{"compound": "SrCaMg4N4", "space_group": "P-3m1", "system": "Te on N's site", "method": "a hydrogen-like model (on r2SCAN's band mass)", "remark": "a hydrogen-like estimate", "ionisation energy of the Te donor (E_CBM − ED) from HSE06 [eV]": 0.01, "HSE06 energy separation between the deepest defect level and the nearest band edge [eV]": 0.01}